Calculated properties

| crystal | space group | system | functional | result |
|---|---|---|---|---|
| In2AlAs3 | P3m1 | Si substituting for As (site 5 of 6), 1 in 24 | r²SCAN | lattice constant a 4.205 Å; lattice constant c 20.76 Å; mean distance from the doped site to its 4 nearest neighbours 2.561 Å; change in volume per atom -0.195 % |
| CTa | - | slab model of the (110) surface, about 10 Å thick | GGA-PBE | lattice constant a 3.167 Å; lattice constant b 4.479 Å; mean distance to the nearest neighbour 2.173 Å; height between the outermost atoms 7.948 Å |
| cuprostibite (Cu2Sb) | - | point defect P_Sb, 1 in 8 | GGA-PBE | lattice constant a 4.003 Å; lattice constant c 6.097 Å; mean distance from the doped site to its 9 nearest neighbours 2.614 Å; change in volume per atom -2.243 % |
| AsGaInP | Pmm2 | - | r²SCAN | lattice constant a 4.060 Å; lattice constant b 4.086 Å; lattice constant c 5.819 Å; density 4.996 g/cm³; mean distance to the nearest neighbour 2.456 Å; mean distance from Ga to its 4 nearest neighbours 2.435 Å |
| zinc-blende NSc | - | - | r²SCAN | lattice constant a 4.872 Å |
| MoNbSe4 | P-6m2 | point defect Fe_Mo, 1 in 4 | rev-vdW-DF2 | lattice constant a 3.380 Å; lattice constant c 12.73 Å; mean distance from the doped site to its 6 nearest neighbours 2.466 Å; change in volume per atom -1.180 % |
| Se5Te4 | P1 | - | GGA-PBEsol | lattice constant a 6.868 Å; lattice constant b 6.896 Å; lattice constant c 6.918 Å |
| Au6Cu | R-3m | - | GGA-PBE | lattice constant a 2.905 Å; lattice constant c 49.51 Å; density 17.15 g/cm³; mean distance to the nearest neighbour 2.814 Å; shortest distance between two atoms 2.693 Å |
| Al2CoRu | Fm-3m | point defect Fe_Ru, 1 in 8 | GGA-PBE | lattice constant a 5.852 Å; mean distance from the doped site to its 8 nearest neighbours 2.496 Å; change in volume per atom -0.872 % |
| 2H-AgInO2 | P63/mmc | - | GGA-PBE | lattice constant a 3.340 Å; lattice constant c 12.72 Å |
| LaNbO8Si2 | I-4m2 | point defect Ga_Si (site 2 of 2), 1 in 8 | r²SCAN | lattice constant a 6.866 Å; lattice constant c 6.095 Å; mean distance from the doped site to its 4 nearest neighbours 1.862 Å; change in volume per atom 0.963 % |
| MoS2Se2W | P3m1 | point defect In_Mo, 1 in 4 | PBE+D3(BJ) | lattice constant a 3.273 Å; lattice constant c 12.36 Å; mean distance from the doped site to its 6 nearest neighbours 2.614 Å; change in volume per atom 3.169 % |
| Mo4S6SeTe | P3m1 | point defect Cl_S (site 5 of 6), 1 in 18 | PBE+D3(BJ) | lattice constant a 3.207 Å; lattice constant c 24.62 Å; mean distance from the doped site to its 3 nearest neighbours 2.512 Å; change in volume per atom 0.039 % |
| InSbTe3 | - | 2D slab | GGA-PBEsol | lattice constant a 4.228 Å; mean distance to the nearest neighbour 2.952 Å; height between the outermost atoms 7.060 Å; mean distance from In to its 6 nearest neighbours 2.986 Å |
| KBBF (BBe2F2KO3) | - | point defect Si_B, 1 in 4 | GGA-PBE | lattice constant a 4.505 Å; lattice constant c 19.70 Å; mean distance from the doped site to its 3 nearest neighbours 1.642 Å; change in volume per atom 3.192 % |
| BaO3Ti | Cmm2 | point defect Zr_Ti, under +3% of biaxial strain in the (110) plane, 1 in 6 | GGA-PBE | lattice constant a 5.637 Å; lattice constant b 5.821 Å; lattice constant c 4.354 Å; mean distance from the doped site to its nearest neighbour 1.999 Å; change in volume per atom 1.090 % |